First-principles data

AuMg4P4Pd9 [Cm, monoclinic] (pair in the far arrangement) was studied in HSE, where its density of states within about 0.4 eV of the Fermi energy equals 0.190 states/eV per atom.
MoS3SeTa [R3m, rhombohedral] was studied in rVV10 (remark: doubtful: the cells may differ in a second way, such as a distortion that only some of them made, so their differences needn't come from the stated change), where its density of states within about 0.4 eV of the Fermi energy equals 0.396 states/eV per atom.
AsPdSr [Cmcm, orthorhombic] was studied in HSE (remark: doubtful), where its density of states within about 0.4 eV of the Fermi energy equals 0.380 states/eV per atom.
Ba3Al5 [P63/mmc] was studied in HSE, where its density of states within about 0.4 eV of the Fermi energy equals 0.354 states/eV per atom.
N replacing P (N_P) (site 1 of 2) in As3In6P2Sb [P3m1, trigonal] (sublattice concentration 1/6) was studied in LDA, where its density of states within about 0.4 eV of the Fermi energy equals 0.472 states/eV per atom.
Within LDA, Ca4Al3Si [Pmm2] is found to have a density of states within about 0.4 eV of the Fermi energy of 0.627 states/eV per atom.
Within r2SCAN+D3(BJ), Ca3CuIn3Si2 [P31m, trigonal] is found to have a density of states within about 0.4 eV of the Fermi energy of 0.232 states/eV per atom.
Within AM05, a neutral Al-on-Co antisite defect (Al_Co) (14-fold site) in AlCoFe [P3m1, trigonal] (periodic cell with 36 atoms) is found to have a density of states within about 0.4 eV of the Fermi energy of 0.754 states/eV per atom, a degree of spin polarisation around E_F of -2.04 %, a total magnetic moment per cell of 25.68 Bohr magnetons and a maximum spin magnetic moment on a single atom of 2.573 Bohr magnetons.